First-principles data

W2MoS4Se2 [Cm], sheet, 1 layer; rev-vdW-DF2 (remark: doubtful: it includes the strain energy of another functional's geometry); energy of formation: -0.82 eV/atom
ordered W₀.₅Mo₀.₅N (112̄0) [#156], 7.2 Å thin film; LDA; density of states within about 0.2 eV of the Fermi level: 0.436 states/eV per atom
YScP₂O₈ [#119]; PBE; hole mass (harmonic mean over directions): 2.710 m_e; shear modulus (Hill average): 62.96 GPa; Young's modulus (Hill average): 164.6 GPa; highest zone-centre vibration of the computed cell: 1048 cm⁻¹; Poisson's ratio (Hill average): 0.307; longitudinal speed of sound in a polycrystal: 7.618 km/s
Ti₁₂AlIn₃N₄ [#229], C substituting for N (C_N), 12.5% C-doped; PBE; density of states within about 0.4 eV of the Fermi level: 0.988 states/eV per atom
AlCu, film with its surfaces parallel to the (101̄0) planes, ≈7-Å-thick layer, film plane {211} in the underlying cubic frame, outermost Cu exchanged for Ni; PBE; density of states within about 0.2 eV of the Fermi level: 0.354 states/eV per atom
Mo₂SSeTe₂ [#156], neutral S-on-Se antisite defect (S_Se) (site 1 of 2), 36 atoms per supercell; rev-vdW-DF2; mean outward shift of the defect site's first shell of neighbours: -0.041 Å; largest shift of a host atom: 0.041 Å
CsGaS₂-mC16 (001) [#15], 16.6 Å thin film; PBE+D3(BJ); ionization energy: 5.23 eV
Rb₂Se₃ (110) [#36], 6.2 Å thin film; PET-OMAD-S (machine-learned potential); surface energy: 0.17 J/m2
ordered In₀.₅Al₀.₅Sb [#160], Sn substituting for Sb (Sn_Sb) (next to 3 Al and 1 In), 1 out of 14; PBEsol; computed widest gap near the Fermi level: 0.403 eV; computed gap between filled and empty levels: 0.000 eV
BiSb₃Se₂Te₄ [#8], nanosheet, 2-layer; PBE+D4; mean electron mass: 0.09 m_e
ZnSnO₃ [#12]; PBEsol; volume: 12.3 Å³/atom
H₄NiPdS₂O₁₀ [#2]; MACE-MPA-0 (machine-learned potential); bulk modulus: 34 GPa
In2AlAs2Sb [P3m1], Si substituting for Sb, 1 in 4; PBEsol; lattice constant a: 4.252 Å; lattice constant c: 10.61 Å; mean distance from the doped site to its 4 nearest neighbours: 2.552 Å; change in volume per atom: -2.546 %
RuIr, film with its surfaces parallel to the (0001) planes, ~9 Å slab cut parallel to {0001} of the hexagonal parent structure, with Co occupying the outermost Ir sites; PBE; net moment: 0.79 μB/atom
Pb₃SSe₂ (112̄0) [#164], 8.7 Å thin film; PBE; electron affinity: 3.47 eV
ScTaPt₂Ga₂ [#26]; r2SCAN; density of states within about 0.4 eV of the Fermi level: 0.593 states/eV per atom
Mo₂S₂SeTe [#8]; GLLB-SC; hole mass (harmonic mean over directions): 0.825 m_e
MgMnGe, film with its surfaces parallel to the (001) planes, ~13 Å thick; r2SCAN; net moment: 0.88 μB/atom
AgSn₂ [#225]; PBE (remark: doubtful); density of states within about 0.2 eV of the Fermi level: 0.572 states/eV per atom; mean Fermi velocity: 9.918 10⁵ m/s
ordered Zr₀.₅Ti₀.₅O₂ [#119], In substituting for Ti (In_Ti), 1 out of 5; PBEsol; net spin moment of the cell: 1 μB; largest spin moment on one atom: 0.183 μB
cubic Li₃Sb, Pb substituting for Li (Pb_Li) (next to 8 Li), 8.33% Pb-doped; PBE; lattice constant a: 6.740 Å; mean distance from the doped site to its 8 nearest neighbours: 2.936 Å; change in volume per atom: 8.680 %
HAlO2 [Cmc21], neutral O vacancy (4-fold site), under +0.8% of biaxial strain in the (010) plane, 32-atom cell, from the pure elements; PBE+D3(BJ); defect formation energy: 7.02 eV
Mg₂GeSiN₄ [#4]; PET-OMat-S (machine-learned potential); volume: 11.4 Å³/atom
SnWS₄, nanosheet; PBE; lattice constant a: 3.354 Å; lattice constant b: 6.385 Å; mean distance to the nearest neighbour: 2.455 Å; height between the outermost atoms: 3.138 Å; mean distance from W to its 6 nearest neighbours: 2.426 Å
Cr₃B₄ (100) [#71], 4.4 Å thin film; r2SCAN+rVV10 (remark: doubtful); density of states within about 0.2 eV of the Fermi level: 0.753 states/eV per atom
MgNiO₂ [#166], neutral H interstitial (Hᵢ), 28 atoms per supercell; revTPSS; net spin moment of the cell: 13 μB; largest spin moment on one atom: 1.585 μB
WMoS2Se2 [Pm], sheet, 3 layers; r2SCAN (remark: doubtful); electron affinity: 5.69 eV
Si₂C₃ [#119], B substituting for C (B_C) (site 4 of 4), 16.7% B-doped; PBE (remark: doubtful); net spin moment of the cell: 0.115 μB; largest spin moment on one atom: 0.042 μB
ScSn₃ (0001) [#194], 8.4 Å thin film; vdW-DF-cx (remark: doubtful); density of states within about 0.2 eV of the Fermi level: 0.709 states/eV per atom
ScTaO4 [C2/c]; MACE-MPA-0 (machine-learned potential); volume: 11.4 Å³/atom
P, Ge at a substitutional site (Ge_P) in a sheet, 1 out of 32; r2SCAN; lattice constant a: 3.290 Å; height between the outermost atoms: 1.311 Å; mean distance from the doped site to its 3 nearest neighbours: 2.321 Å; change in area per atom: 1.405 %
B3 CaS, P substituting for S (P_S), 1 out of 16; PBE+D3(BJ) (remark: doubtful: it includes the strain energy of another functional's geometry); substitution energy: 3.87 eV